sodium hexachloropalladate(IV) (Na2PdCl6) (R-3) / the Bethe-Salpeter equation (on r2SCAN's bands) / binding energy of the lowest singlet exciton by the Bethe-Salpeter equation 1.293 eV / height of the first bright exciton above the lowest singlet 692 meV / total oscillator strength of the first bright exciton 0.22 per nm³ / height of the lowest singlet exciton above the lowest triplet 320.8 meV
silicon dichloride (SiCl2) (Pnma) / the Bethe-Salpeter equation (on r2SCAN's bands) / binding energy of the lowest singlet exciton by the Bethe-Salpeter equation 1.105 eV / height of the first bright exciton above the lowest singlet 1 meV / total oscillator strength of the first bright exciton 1.61 per nm³ / height of the lowest singlet exciton above the lowest triplet 230.0 meV
zircon-type lutetium arsenate / the Bethe-Salpeter equation (on r2SCAN's bands) / binding energy of the lowest singlet exciton by the Bethe-Salpeter equation 0.717 eV / height of the first bright exciton above the lowest singlet 327 meV / total oscillator strength of the first bright exciton 1.10 per nm³ / height of the lowest singlet exciton above the lowest triplet 366.9 meV
calcium zirconium borate (CaZr(BO3)2) (R-3), gap: G0W0 / the Bethe-Salpeter equation (on r2SCAN's bands) / binding energy of the lowest singlet exciton by the Bethe-Salpeter equation 1.307 eV / height of the first bright exciton above the lowest singlet 0.000 meV / separation of the lowest singlet from the first that isn't dark 0.000 meV / total oscillator strength of the first bright exciton 0.22 per nm³ / best-polarised oscillator strength of the first bright exciton 0.6 per nm³ / height of the lowest singlet exciton above the lowest triplet 224.6 meV
Br5Cl (C2) / the Bethe-Salpeter equation (on r2SCAN's bands) / binding energy of the lowest singlet exciton by the Bethe-Salpeter equation 0.633 eV / height of the first bright exciton above the lowest singlet 0.000 meV / total oscillator strength of the first bright exciton 2.11 per nm³ / best-polarised oscillator strength of the first bright exciton 6.3 per nm³ / height of the lowest singlet exciton above the lowest triplet 379.7 meV
montroydite (mercuric oxide) / the Bethe-Salpeter equation (on r2SCAN's bands) / binding energy of the lowest singlet exciton by the Bethe-Salpeter equation 0.311 eV / height of the lowest singlet exciton above the lowest triplet 120.0 meV
beta-antimony tetroxide / the Bethe-Salpeter equation (on r2SCAN's bands) / binding energy of the lowest singlet exciton by the Bethe-Salpeter equation 0.339 eV / separation of the lowest singlet from the first that isn't dark 0.000 meV
RbN4Cl (P-4m2) / the Bethe-Salpeter equation (on r2SCAN's bands) / binding energy of the lowest singlet exciton by the Bethe-Salpeter equation 1.991 eV
H20Si17O7F14 (P1) / the Bethe-Salpeter equation (on r2SCAN's bands) / binding energy of the lowest singlet exciton by the Bethe-Salpeter equation 1.503 eV / height of the first bright exciton above the lowest singlet 0.000 meV / separation of the lowest singlet from the first that isn't dark 0.000 meV / total oscillator strength of the first bright exciton 4.46 per nm³ / best-polarised oscillator strength of the first bright exciton 13.4 per nm³ / height of the lowest singlet exciton above the lowest triplet 429.9 meV
vacancy-ordered double perovskite rubidium hexabromoplatinate / the Bethe-Salpeter equation (on r2SCAN's bands) / binding energy of the lowest singlet exciton by the Bethe-Salpeter equation 0.792 eV / height of the lowest singlet exciton above the lowest triplet 273.8 meV
SrSnF4 (P4/nmm) / the Bethe-Salpeter equation (on r2SCAN's bands) / binding energy of the lowest singlet exciton by the Bethe-Salpeter equation 0.976 eV / height of the first bright exciton above the lowest singlet 0.000 meV / total oscillator strength of the first bright exciton 7.54 per nm³ / best-polarised oscillator strength of the first bright exciton 11.3 per nm³ / height of the lowest singlet exciton above the lowest triplet 611.7 meV
lithium tetrachlorogallate (LiGaCl4) (P2_1/c), gap: G0W0 / the Bethe-Salpeter equation (on r2SCAN's bands) / binding energy of the lowest singlet exciton by the Bethe-Salpeter equation 1.582 eV / height of the first bright exciton above the lowest singlet 146 meV / separation of the lowest singlet from the first that isn't dark 14 meV / total oscillator strength of the first bright exciton 0.14 per nm³ / best-polarised oscillator strength of the first bright exciton 0.4 per nm³ / height of the lowest singlet exciton above the lowest triplet 366.0 meV
Na3TcO2N2 (Fmm2) / the Bethe-Salpeter equation (on r2SCAN's bands) / binding energy of the lowest singlet exciton by the Bethe-Salpeter equation 2.437 eV / height of the lowest singlet exciton above the lowest triplet 564.9 meV
sulfur dioxide (SO2) (Aea2), gap: G0W0 / the Bethe-Salpeter equation (on r2SCAN's bands) / binding energy of the lowest singlet exciton by the Bethe-Salpeter equation 3.408 eV / height of the first bright exciton above the lowest singlet 0.000 meV / height of the lowest singlet exciton above the lowest triplet 1164.5 meV
CsZrSCl7 (P1) / the Bethe-Salpeter equation (on r2SCAN's bands) / binding energy of the lowest singlet exciton by the Bethe-Salpeter equation 2.130 eV / separation of the first bright exciton from the lowest singlet 1107 meV / total oscillator strength of the first bright exciton 0.15 per nm³ / best-polarised oscillator strength of the first bright exciton 0.5 per nm³ / height of the lowest singlet exciton above the lowest triplet 722.1 meV
Hg2(OH)F3·H2O (Pm) / the Bethe-Salpeter equation (on r2SCAN's bands) / binding energy of the lowest singlet exciton by the Bethe-Salpeter equation 0.705 eV / height of the first bright exciton above the lowest singlet 474 meV / total oscillator strength of the first bright exciton 0.10 per nm³ / best-polarised oscillator strength of the first bright exciton 0.3 per nm³ / height of the lowest singlet exciton above the lowest triplet 220.0 meV